Computed values

We ran DFT-PBEsol on the neutral Pt vacancy (next to 3 Al and 6 U) in UPtAl (P-62m, hexagonal) (27-atom cell) and found that its electronic density of states near the Fermi level (within about 0.4 eV) is 1.584 states/eV per atom, its spin polarization P close to the Fermi level is 25.53 %, its total spin moment per cell is 8.541 Bohr magnetons and its largest on-site spin moment is 1.494 Bohr magnetons.
We ran r²SCAN+rVV10 on TaWCo4 (P63mc, hexagonal) and found that its volume is 11.9 Å^3/atom.
We ran PET-OMat-S (machine-learned potential) on Co5Ni2 (C2/m) and found that its lowest zone-center optical phonon frequency (negative if imaginary) is 149.0 cm⁻¹.
We ran r²SCAN+rVV10 on NbW3Se5Te3 (Cm, monoclinic) and found that its electronic density of states near the Fermi level (within about 0.4 eV) is 0.408 states/eV per atom.